DFT results

Formula, Symmetry, Case, Functional, Remark, Isotropic hyperfine interaction with the ²⁹Si nucleus [MHz], Anisotropic ²⁹Si hyperfine constant b (A∥ = a + 2b) [MHz]
elemental silicon (Si), -, "substitutional Cd dopant, charge 0, spin 1, about C3v symmetry, nucleus: Si with 4 Si at 2.35 to 2.36 Å, 3.71 Å from the atom with the most spin, mean of 3 alike", DD-PBE0 on HSE06 geometries, the ground state is unsure; the isotropic part lacks core polarization, -5.06, -1.70
4H-carborundum, -, "native C interstitial, 4H polytype, charge +1, spin 1/2, about C1 symmetry, nucleus: Si with 4 C at 1.82 to 1.87 Å, 1.82 Å from the atom with the most spin", PBEsol on HSE06 geometries, the isotropic part lacks core polarization, -31.8, -4.37
beta-Si3N4, P63/m, "Au on Si's site, charge -2, spin 1/2, about C1 symmetry, nucleus: Si with 4 N at 1.67 to 1.75 Å, 3.14 Å from the atom with the most spin", PBEsol on HSE06 geometries, the isotropic part lacks core polarization, -0.92, -2.16
alpha-quartz silicon(IV) oxide, -, "defect pair of a substitutional Ge impurity at the Si site and a vacancy on the O sublattice, charge -1, spin 1/2, about C1 symmetry, nucleus: Si with 4 O at 1.57 to 1.63 Å, 3.27 Å from the atom with the most spin", r²SCAN on HSE06 geometries, "a lower, rearranged state exists; the isotropic part lacks core polarization", -33.5, -2.53